First-principles data

IrCo2Ni in No. 156 by PET-OMat-S (machine-learned potential) => bulk modulus B 208 GPa
Mg2YB6 in No. 10, substitutional Hf impurity at the Y site, 1 out of 4 by optB88-vdW => near-Fermi-level density of states (DOS, window half-width ≈ 0.4 eV) 0.174 states/eV per atom
ordered AlP0.5As0.5 in No. 115, substitutional Ge impurity at the As site, 1 out of 8 by mBJ => computed widest DOS gap near the Fermi level EF 1.606 eV, computed E_LUMO − E_HOMO 0.000 eV
GeSb2Se2Te2, substitutional P impurity at the Te site (site 1 of 2) in a sheet, 1 out of 8 by rVV10 => lattice parameter along the a axis 4.134 Å, vertical distance between the top and bottom atoms 11.04 Å, doped-site bond distance d_avg, averaged over the 3 nearest neighbours 2.677 Å, areal strain based on area per atom -2.179 %
Ta2VC3 in No. 139, (1 1 0) surface plane, thickness t = 6.5 Å by GGA-PBEsol => average nearest-neighbor distance 2.088 Å, slab thickness between the outermost nuclei 4.530 Å, minimum nearest-neighbour distance 1.953 Å
InGaAlAs3 in Imm2 by PET-OMat-S (machine-learned potential) => E_form -0.33 eV atom⁻¹
InAlO3 in No. 161 by r2SCAN meta-GGA => effective mass of electrons 0.32 m0
HfNi2Sb in P63/mmc, (10-10) surface, 7.3 Å film by RPBE => E_vac − EF 3.33 eV
Al2Cu in No. 164, substitutional Sn impurity at the Al site, 1 out of 18 by MACE-MPA-0 (machine-learned potential) => energy of substitution 0.77 eV
barium selenate in No. 62, (1 0 0) surface plane, thickness t = 9.2 Å by GGA-PBE => computed Eg (direct) 3.613 eV
Al2Ga4PN5 in No. 1 by SevenNet-l3i5 (machine-learned potential) => polycrystalline longitudinal sound velocity 6.982 km s⁻¹, vt (polycrystal) 3.809 km s⁻¹, elastic Debye temperature θD 544.3 K
Au2AgSn in No. 187 by MACE-MPA-0 (machine-learned potential) => lowest zone-center optical phonon frequency (negative if imaginary) 63.93 cm^-1
Li2AgSn in No. 225, (1 1 0) surface plane, thickness t = 6.7 Å by revPBE (remark: doubtful) => near-Fermi-level density of states (DOS, window half-width ≈ 0.2 eV) 0.405 states/eV per atom
CsAu3O2 in No. 164 by GGA-PBEsol => computed widest DOS gap near the Fermi level EF 1.628 eV, computed E_LUMO − E_HOMO 1.628 eV
CoCuAl2 in Pmn21, (100) surface, 4.1 Å film by GGA-PBEsol => average nearest-neighbor distance 2.385 Å, slab thickness between the outermost nuclei 2.514 Å, minimum nearest-neighbour distance 2.365 Å
SnSSe, freestanding sheet, with +2.4% equibiaxial strain applied in the sheet plane by GGA-PBEsol (remark: doubtful) => E_vac − E_VBM 6.28 eV
Al3P2As in Cm by GFN1-xTB (tight binding) => Hill shear modulus 34.57 GPa, aggregate Young's modulus Y (VRH) 88.85 GPa, highest phonon frequency at q = 0 for the cell used in the calculation 406.2 cm^-1, ν (Hill average) 0.285, hardness (Vickers, empirical estimate) 5.220 GPa, polycrystalline longitudinal sound velocity 6.395 km s⁻¹
In2Al2P3As in Cm, under +0.5% of biaxial strain in the (001) plane (on the ordered crystal's own axes) by r2SCAN meta-GGA => computed widest DOS gap near the Fermi level EF 1.886 eV, computed E_LUMO − E_HOMO 1.886 eV
KHg2 in No. 74, (1 1 0) surface plane, thickness t = 11.2 Å by GGA-PBE => surface formation energy 0.21 J m-2
cotunnite-type lead fluoride, (0 0 1) surface plane, thickness t = 7.6 Å by GGA-PBEsol => surface formation energy 0.20 J m-2
HfTaTe4 in No. 10, substitutional I impurity at the Te site (next to 2 Hf and 1 Ta), 1 out of 16 by r2SCAN+D3(BJ) (remark: doubtful: the cells may differ in a second way, such as a distortion that only some of them made, so their differences needn't come from the stated change) => near-Fermi-level density of states (DOS, window half-width ≈ 0.4 eV) 0.384 states/eV per atom
TiVO4 in P-421m, (100) surface, 6.8 Å film by GGA-PBEsol (remark: doubtful) => near-Fermi-level density of states (DOS, window half-width ≈ 0.2 eV) 0.297 states/eV per atom, spin polarization near the Fermi level 70.84 %
ordered Bi2S1.5Te1.5, freestanding sheet by r2SCAN meta-GGA => electron affinity 4.73 eV
SnHf2SiO8 in No. 44 by SevenNet-l3i5 (machine-learned potential) => bulk modulus B 202 GPa